Simulation summary

ordered Hf0.5Ti0.5SnC2 in No. 156 (biaxially strained by -2% in the (11-20) plane) was studied in PBEsol (remark: doubtful), where its ε(0) equals 18.6. Within PET-OMat-S (machine-learned potential), intermetallic Co3Ni2 in No. 12 is found to have a cell volume per atom of 10.8 Å³ per atom. intermetallic Ca2La2Ir in No. 123 was studied in r2SCAN+SOC, where its DOS near E_F (about ±0.4 eV) equals 0.894 states/eV per atom. Within PBEsol, intermetallic LaPd2Ga in No. 166 (remark: without LO-TO splitting) is found to have a highest phonon wavenumber at q = 0 (without LO–TO splitting) of 198 cm⁻¹. the aluminum niobium oxide AlNbO4 in No. 216 was studied in LDA, where its effective mass of electrons equals 2.23 m_0. Within r2SCANh, intermetallic MgZrIrIn in No. 216 is found to have a theoretical E_gap of 1.29 eV. Within LAK, ordered PbS0.6Te0.4 in No. 119 is found to have a theoretical minimum vertical band gap of 0.911 eV. Within PBEsol, rock-salt SrO in No. 225 (+1% uniaxial strain parallel to [110]) is found to have a theoretical minimum vertical band gap of 3.259 eV. Measurements on unstrained SrO (NaCl structure, Fm-3m) find a smallest direct gap of 5.79 eV (2 K, at X). Within BEEF-vdW, Sn2SeS in I41/amd is found to have a ΔH_f of -0.46 eV/atom. intermetallic Co2CuIn in No. 123 was studied in vdW-DF2, where its cell volume per atom equals 14.8 Å³ per atom. Within r²SCAN, SnPbC2Si8 in P1 is found to have a cell volume per atom of 18.3 Å³ per atom. Pb2MgBr5Cl in No. 8 was studied in r²SCAN, where its frequency of the lowest Γ-point optical mode (negative values denote imaginary frequencies) equals 32.77 cm⁻¹, its average electronic part of the relative permittivity equals 4.037 and its isotropically averaged refractive index n(λ → ∞) equals 2.009. Within MACE-MPA-0 (machine-learned potential), Hf3IrAl3Si2 in P-62m is found to have a Hill-averaged shear modulus G_H of 77.72 GPa, an aggregate Young's modulus Y (VRH) of 199.4 GPa, an elastic stiffness constant C11 of 226.1 GPa, an elastic stiffness constant C12 of 99.50 GPa, an elastic stiffness constant C13 of 120.5 GPa and an elastic stiffness constant C33 of 252.5 GPa. Within rMS-RPBEl, the zinc lead tin sulfide Zn2PbSnS4 in No. 10 (remark: doubtful: it includes the strain energy of another functional's geometry) is found to have a ΔH_f of -0.30 eV/atom. intermetallic Ca4Zn in No. 139 (cell parameters taken from Sr4Zn) was studied in PET-OMAD-S (machine-learned potential) (remark: without LO-TO splitting), where its highest phonon wavenumber at q = 0 (without LO–TO splitting) equals 130 cm⁻¹. chalcopyrite GaAgTe2 (+1.2% [100]/[001] shear strain) was studied in DD-RSH-CAM, where its theoretical E_gap equals 1.35 eV. When unstrained GaAgTe2 (chalcopyrite, I-42d) is measured, the band gap is 1.32 eV (298 K, direct).